Simulation summary

Pt2Al3 [P-3m1], +2.4% uniaxial strain along [0001], other dimensions held; MEAM (force field); energy relative to the unstrained cell 7.936 meV/atom; uniaxial stress, positive in tension 6.204 GPa